[r2SCAN+rVV10] VPt2S6 (#12): volume = 18 Å³ per atom
[LDA] TiSi2O6 (#21), -2.4% equibiaxial strain in (100): volume = 15 Å³ per atom
[PBE] WTi3Si4 (#6): volume = 15 Å³ per atom
[PET-OMat-S (machine-learned potential)] Ti2WAl5 (#25), -2% equibiaxial strain in (001): volume = 15 Å³ per atom
[PBEsol] WMoN2 (#9): volume = 10 Å³ per atom
[rigid-ion Morse (force field)] MgZnO2 (#156), ordering with P3m1 symmetry, 50% of pairs unlike: volume = 12 Å³ per atom
[PBE] SrNi2Ge2 (#139): volume = 18 Å³ per atom
[PET-MAD-S 1.6 (machine-learned potential)] GeSi5 (#156), under an applied pressure of 3 GPa: volume = 20 Å³ per atom
[PET-OMat-S (machine-learned potential)] CoAgCu (#44), under an applied pressure of 6 GPa: volume = 13 Å³ per atom
[LDA] L10 MnGa (P4/mmm): volume = 12 Å³ per atom
[PBE] LaAgV2O6 (#123): volume = 11 Å³ per atom
[LDA] Pb2AsF (#59): volume = 24 Å³ per atom
[PBE] CdAs (#225): volume = 23 Å³ per atom
[PBE] Sn2GeTe3 (#164): volume = 31 Å³ per atom
[PBEsol] NaMnP (#129), -0.5% equibiaxial strain in (100): volume = 16 Å³ per atom
[PBE] Li2TaNbO6 (#148), +2% equibiaxial strain in (10-10): volume = 11 Å³ per atom